{"formula": "GdScO3", "sg": "P-3m1", "case": "4 + 4 superlattice", "xc": "B3LYP+D3(BJ)-ATM", "magnetic moment [μB per atom]": 1.40}
{"formula": "alpha-manganese(II) sulfate", "xc": "LDA+U", "magnetic moment [μB per atom]": 0.83}